Simulation summary

[r2SCAN] CuS2 in Pa-3, (100) surface: surface energy σ = 0.28 J m⁻²
[r2SCAN+rVV10] RaUO4 in R-3m, (11-26) surface: surface energy σ = 0.79 J m⁻²
[r2SCAN] BaAuSi in Immm, (031) surface: surface energy σ = 0.67 J m⁻²
[r2SCAN] Ni2Si in Pnma, (112) surface, no spin: surface energy σ = 2.07 J m⁻²
[r2SCAN] tetragonal W5Si3(112): surface energy σ = 2.43 J m⁻²
[PBE] Ba2IrAu(100) in Fm-3m, another cut: surface energy σ = 1.08 J m⁻²
[r2SCAN] AcRh2 in Fd-3m, (111) surface: surface energy σ = 1.37 J m⁻²
[r2SCAN] Ir3Ge7(211) in Im-3m, another cut: surface energy σ = 1.06 J m⁻²